First-principles data

When a N_{B}-V_{B} pair in hexagonal BN (at the measured lattice, charge 0, spin 1/2, about Cs symmetry, nucleus: B with 3 N at 1.39 to 1.49 Å, 1.39 Å from the atom with the most spin) is calculated with DD-PBE0 on HSE06 geometries, the isotropic ¹¹B hyperfine coupling constant is 9.29 MHz, the ¹¹B anisotropic hyperfine constant b (A∥ = a + 2b) is 6.02 MHz, the boron-11 quadrupole coupling constant (QCC) is 3.39 MHz and the net unpaired spin inside the atomic Voronoi polyhedron is 0.013 electrons.